{"formula": "ZnO", "case": "Ptᵢ diffusion, path: the lowest for long-range travel within one plane, charge +1", "xc": "r2SCAN", "remark": "a rival form or path lies close; the supercell may bias an open shell's anisotropy; not checked against measurements", "migration barrier at a hydrostatic volume change of -1.5% [eV]": 0.610, "migration barrier at a hydrostatic volume change of +1.5% [eV]": 0.633, "migration barrier at -2% biaxial strain in the (001) plane [eV]": 0.707, "migration barrier at +2% biaxial strain in the (001) plane [eV]": 0.596, "migration barrier at -1% strain under uniaxial stress along [100] in the most favourable orientation [eV]": 0.651, "migration barrier at +1% strain under uniaxial stress along [100] in the most favourable orientation [eV]": 0.613}
{"formula": "cubic Y₂O₃", "case": "Laᵢ diffusion, path: the lowest for long-range travel, charge +3", "xc": "r2SCAN", "remark": "not checked against measurements", "migration barrier at a hydrostatic volume change of -1.5% [eV]": 2.067, "migration barrier at a hydrostatic volume change of +1.5% [eV]": 1.870, "migration barrier at -2% biaxial strain in the (001) plane in the most favourable orientation [eV]": 1.977, "migration barrier at +2% biaxial strain in the (001) plane in the most favourable orientation [eV]": 1.632, "migration barrier at -1% strain under uniaxial stress along [110] in the most favourable orientation [eV]": 1.938, "migration barrier at +1% strain under uniaxial stress along [110] in the most favourable orientation [eV]": 1.875}